formula	case	theory	remark	ground-state intrinsic atomic orbital (IAO) charge on the nitrogen atom [e]
Si₃N₄ layer on the (001) surface of silicon	N atom (bonded to 1 H at 1.03 Å and 3 Si at 1.79 to 2.00 Å; bonded to the added H; 0.2 Å into the amorphous Si3N4 from the interface) at interstitial H (charge +1; 0.4 Å into the Si from the interface) in a stack	HSE06	one small model of the interface	-0.90
Si3N4 on the polar faces of GaN	N atom (bonded to 3 Ga at 1.86 to 1.91 Å; 2.9 Å from the defect's centre; 1.0 Å into the GaN from the interface at the N face (000-1) of GaN) at an N vacancy (charge -1; 3.3 Å into the GaN from the interface at the N face (000-1) of GaN) in a stack	HSE06	one small model of the interface	-0.90